Calculated properties

Calculations on a neutral Pd-on-Sn antisite (PdSn) in Pd2AgSn in P4/mmm (32-atom supercell) with HSEsol yield a density of states N(E) averaged over approximately E_F ± 0.4 eV of 0.306 states/eV per atom.
With rMS-RPBEl, we obtain for hP12-tungsten diboride in P6_3/mmc a density of states N(E) averaged over approximately E_F ± 0.4 eV of 0.265 states/eV per atom.
Calculations on a Ge dopant on a Pd site (GePd) in δ-Pd2Al3 in P-3m1 (Ge doping level: 5.56%) with HSE06 yield a density of states N(E) averaged over approximately E_F ± 0.4 eV of 0.179 states/eV per atom.
With PBEsol, we obtain for Ni2Cu3In5 in Cm a density of states N(E) averaged over approximately E_F ± 0.4 eV of 0.335 states/eV per atom.
With HSE06, we obtain for Ti3MoCo2Si3 in Amm2 a density of states N(E) averaged over approximately E_F ± 0.4 eV of 0.350 states/eV per atom.
With r²SCAN, we obtain for a Pd dopant on a Ni site (PdNi) in NiCu2O4 in Fddd (sublattice concentration 1/4) a density of states N(E) averaged over approximately E_F ± 0.4 eV of 0.333 states/eV per atom, an electron spin polarization in an energy window around E_F of -58.96 %, a total spin magnetic moment of the cell of 7.997 μ_B and a largest on-site spin moment of 1.758 μ_B.
With SOGGA, we obtain for Sc3Ir2Cu in P2/m a density of states N(E) averaged over approximately E_F ± 0.4 eV of 0.533 states/eV per atom.
With PBEsol+SOC, we obtain for Fe7Co5Ni2 in P4/mmm a density of states N(E) averaged over approximately E_F ± 0.4 eV of 1.078 states/eV per atom, a largest on-site spin moment of 2.768 μ_B and a magnitude of the largest atomic orbital magnetic moment of 0.070 μ_B.
Calculations on CoAu2Cu3Sn6 in P3m1 with HSE06 yield a density of states N(E) averaged over approximately E_F ± 0.4 eV of 0.348 states/eV per atom.
With HSE06, we obtain for Li substituting for Ag in Mg3Ag2Ga9 in Immm (25% Li) a density of states N(E) averaged over approximately E_F ± 0.4 eV of 0.246 states/eV per atom.
With PBEsol, we obtain for an Au dopant on a Co site (AuCo) in TaCoCuAl in P4mm (sublattice concentration 1/8) a density of states N(E) averaged over approximately E_F ± 0.4 eV of 0.648 states/eV per atom.
With r²SCAN, we obtain for a Bi dopant on a Ru site (BiRu) in B2 ruthenium aluminide in Pm-3m (sublattice concentration 1/16) a density of states N(E) averaged over approximately E_F ± 0.4 eV of 0.564 states/eV per atom.
Calculations on the neutral Pd vacancy (VPd) in Be12Pd in I4/mmm (52-atom supercell) with HSEsol yield a density of states N(E) averaged over approximately E_F ± 0.4 eV of 0.145 states/eV per atom.
With r²SCAN, we obtain for a Zn dopant on a Ge site (ZnGe) (next to 1 Ge, 2 Ir and 1 Rh) in Ca2IrRhGe4 in Amm2 (sublattice concentration 1/16) a density of states N(E) averaged over approximately E_F ± 0.4 eV of 0.384 states/eV per atom.
With optB88-vdW, we obtain for a Pd dopant on a Ni site (PdNi) (site 2 of 2) in TiNi3Si8 in R-3m (sublattice concentration 1/12) a density of states N(E) averaged over approximately E_F ± 0.4 eV of 0.405 states/eV per atom.
With HSE12, we obtain for a Fe dopant on a Rh site (FeRh) in ScRh2Ni in P4/mmm (sublattice concentration 1/16) a density of states N(E) averaged over approximately E_F ± 0.4 eV of 0.372 states/eV per atom, an electron spin polarization in an energy window around E_F of -22.11 %, a total spin magnetic moment of the cell of 16.13 μ_B and a largest on-site spin moment of 3.634 μ_B.
Calculations on Sn substituting for Ga in TlSe-type InGaSe2 in I4/mcm (1 in 8) with TASK yield a density of states N(E) averaged over approximately E_F ± 0.4 eV of 0.054 states/eV per atom.
With HSE06, we obtain for ordered TaW1.5Mo1.5 in Pmm2 a density of states N(E) averaged over approximately E_F ± 0.4 eV of 0.368 states/eV per atom.
With PBEsol, we obtain for SrFeRhP2 in I-4m2 a density of states N(E) averaged over approximately E_F ± 0.4 eV of 0.458 states/eV per atom, an arithmetic mean of the Voigt and Reuss shear moduli of 55.97 GPa, an E_VRH of 140.9 GPa, a stiffness matrix element C11 of 228.3 GPa, a stiffness matrix element C12 of 88.56 GPa and a stiffness matrix element C13 of 56.93 GPa.
Calculations on BaPbUCoO6 in F-43m with PBEsol+U (remark: doubtful) yield a density of states N(E) averaged over approximately E_F ± 0.4 eV of 0.370 states/eV per atom and an electron spin polarization in an energy window around E_F of -99.59 %.
With AM05, we obtain for Ti substituting for Ba in Ba2CuO3 in Immm (1 in 10) a density of states N(E) averaged over approximately E_F ± 0.4 eV of 0.280 states/eV per atom, a total spin magnetic moment of the cell of 0.022 μ_B and a largest on-site spin moment of 0.004 μ_B.
With HSE06, we obtain for a neutral Fe-on-Cu antisite (FeCu) in Sc8FeCu2 in C2/m (33-atom supercell) a density of states N(E) averaged over approximately E_F ± 0.4 eV of 0.545 states/eV per atom.
Calculations on BaOsFeO6 in P312 with PBEsol (remark: doubtful) yield a density of states N(E) averaged over approximately E_F ± 0.4 eV of 0.488 states/eV per atom and a largest on-site spin moment of 1.261 μ_B.
Calculations on Cu substituting for Mg (site 3 of 4) in Mg7NiO8 in P4/mmm (1 in 28) with PBEsol (remark: doubtful: the moment doesn't fit the electron count, so bands are partly filled on this k-mesh) yield a density of states N(E) averaged over approximately E_F ± 0.4 eV of 0.136 states/eV per atom, an electron spin polarization in an energy window around E_F of 15.70 %, a total spin magnetic moment of the cell of 4.407 μ_B and a largest on-site spin moment of 1.067 μ_B.
Calculations on CaLa2Zn3 in P4/mmm with TASK yield a density of states N(E) averaged over approximately E_F ± 0.4 eV of 0.680 states/eV per atom.
With r²SCAN, we obtain for Y2IrAl3 in P6_3/mmc a density of states N(E) averaged over approximately E_F ± 0.4 eV of 0.502 states/eV per atom.
Calculations on a neutral Mg interstitial (Mg_i) in D019 Mg3Y (24-atom supercell) with OFR2 yield a density of states N(E) averaged over approximately E_F ± 0.4 eV of 0.649 states/eV per atom.
Calculations on NbRu2Pt in P4/mmm with WC yield a density of states N(E) averaged over approximately E_F ± 0.4 eV of 0.793 states/eV per atom.
With HSE06, we obtain for a Ga dopant on an Au site (GaAu) in Mg2PdAu4Zn in P4/mmm (sublattice concentration 1/16) (remark: doubtful) a density of states N(E) averaged over approximately E_F ± 0.4 eV of 0.238 states/eV per atom.
Calculations on a neutral H interstitial in La2PtSi2 in C2/m (30-atom cell) with r²SCAN+SOC (remark: doubtful: the average over energy may be far from the value at the Fermi level itself, and can even change the other way) yield a density of states N(E) averaged over approximately E_F ± 0.4 eV of 0.526 states/eV per atom.
With LDA, we obtain for Hf11CdSi8 in I4/m a density of states N(E) averaged over approximately E_F ± 0.4 eV of 0.542 states/eV per atom.
Calculations on Ga substituting for Ge in orthorhombic Cu2GeSe3 in Imm2 (1 in 5) with vdW-DF-cx yield a density of states N(E) averaged over approximately E_F ± 0.4 eV of 0.250 states/eV per atom.